Computed values

At the HSE06 level, LaCoGa5 in P4/mmm, No. 123 shows a density of states within about 0.2 eV of the Fermi level of 0.295 states/eV per atom, a shear modulus (Hill average) of 59.80 GPa, a Young's modulus (Hill average) of 145.6 GPa, an elastic constant C11 of 177.0 GPa, an elastic constant C12 of 38.87 GPa and an elastic constant C13 of 41.28 GPa.
At the RPA@r²SCAN level, SbCl2Br in P1, No. 1 (remark: doubtful: it includes the strain energy of another functional's geometry) shows an energy of formation of -0.83 eV/atom.
According to WC, BaSb2O6 in P-31m, No. 162 (remark: doubtful: it includes the strain energy of another functional's geometry) has an energy of formation of -1.96 eV/atom.
At the r2SCAN level, CsAgI2 in P4/nmm shows a volume of 43.3 Å³/atom.
At the SCAN+rVV10 level, Al4S2Te3Se in P1, No. 1 shows a volume of 27.6 Å³/atom.
At the r2SCAN level, LaSnSbO6 in P312 shows a volume of 14.3 Å³/atom.
According to r2SCAN, Co2Al2PbSi in Imma, No. 74 (on the lattice of Co2Al2SiGe) has a lowest optical phonon at the zone centre (negative if imaginary) of 81.74 cm⁻¹.
At the r2SCAN level, Ti2NbNi in P4/mmm, No. 123 shows a density of states within about 0.2 eV of the Fermi level of 1.069 states/eV per atom, a mean Fermi velocity of 3.070 10⁵ m/s, a Drude plasma energy (mean over directions) of 5.165 eV, a Drude plasma energy (in the basal plane) of 5.804 eV, a Drude plasma energy (along c) of 3.555 eV and a resistivity times mean free path, ρλ (mean over directions) of 7.408 10⁻¹⁶ Ω m².